Simulation summary

When the S-In pair (SGe–InGe) in diamond-cubic Ge (spin-1/2 defect with charge 0, symmetry close to C3v, in the experimental host lattice) is calculated with HSE06 (remark: the cell is far too small for this state; sensitive to the k-mesh), the integrated spin density summed over all Ge sites is 0.94 electrons, the integrated spin density summed over all In sites is 0.01 electrons and the integrated spin density summed over all S sites is 0.05 electrons. We ran r²SCAN on HSE06 geometries on Tc incorporated on the Ge sublattice (TcGe) in rutile GeO2 in P4_2/mnm (charge +2, spin 1/2, about D2h symmetry) and found that its integrated spin density summed over all Ge sites is 0.06 electrons, its integrated spin density summed over all O sites is 0.12 electrons and its integrated spin density summed over all Tc sites is 0.82 electrons.